Computed values

compound; space group; method; static permittivity; lab value
LiH2PO4 (monolithium phosphate); Pna2_1; r²SCAN; 4.7; -
ZnIr2Te4; Fd-3m; r2SCAN+rVV10; 15.7; -
Hf(CN2)2 (hafnium carbodiimide); C2/m; r²SCAN; 14.5; -
V2O5; Pbcm; r2SCAN+rVV10; 88.1; V2O5 (Pmmn): static permittivity 13.84
Ba(N3)2 (barium diazide); R-3m; r²SCAN; 7.8; Ba(N3)2 (P21/m): static permittivity 7.7
cubic dicopper telluride; -; HSE; 23.1; -
Ca3Ru(CN)4; R3m; r2SCAN+rVV10; 16.5; -
CaNb2O6 (calcium metaniobate); P-3; HSE; 19.9; CaNb2O6 (Pbcn): static permittivity 22.8 (298 K, component 11, at 5-500 kHz)
LiSnP; R3m; r²SCAN; 16.9; -
Rb3Lu2(AsO4)3; R-3c; r²SCAN; 8.1; -
CsNaS; P4/nmm; r2SCAN+rVV10; 8.1; -
CaNH (calcium imide); R3m; r²SCAN; 21.3; -
BeTiO3 (beryllium titanate); R3c; r²SCAN; 91.2; -
Li6Zr4S11; C2/m; r²SCAN; 44.7; -
RbNaZrSe3; C2/c; r2SCAN+rVV10; 10.7; -
Na2CuSbS4; I-42m; r²SCAN; 17.1; -
BaYCuS3; Cmcm; r²SCAN; 14.1; -
Li2(NH3)CN2; P1; r2SCAN+rVV10; 4.4; -
CsAg3TiS4; P-43m; r2SCAN+rVV10; 5.9; -
SbSeBr (antimony selenide bromide); Pnma; r2SCAN+rVV10; 66.0; -
TeSeO4; P2_1; r2SCAN+rVV10; 26.0; -
TlI3; C2/m; r2SCAN+rVV10; 23.5; -
Li4CoAl3O8; R-3m; r²SCAN; 11.4; -
NaSr4B3N6; Im-3m; r²SCAN; 12.1; -
BiAuO2; P21/m; r²SCAN; 26.8; -
ScOAt; Pmmn; r2SCAN+D4; 10.2; -
K3SbS4 (potassium tetrathioantimonate); I-43m; r2SCAN+rVV10; 7.3; -
MgBr2O4; P2_1/c; r²SCAN; 5.6; -
distorted antiperovskite Ca3AsN; -; r²SCAN; 24.6; -
AgRhS2; Fd-3m; r²SCAN; 32.9; -
MgIn2Te4 (magnesium indium telluride); I-4; r2SCAN+rVV10; 10.3; -
Pb2OF2; P4_2/nmc; r²SCAN; 20.8; -